Calculated properties

As measured, unstrained ZnSe (wurtzite, P63mc) has a band gap of 2.8 eV (0 K, direct). HSE06@PBE gives hexagonal zinc selenide ((0001) biaxial strain, ε = +2%) a computed energy gap of 2.01 eV.
r2SCAN+rVV10 gives an ultrathin sheet of HfSSe a computed energy gap of 1.14 eV.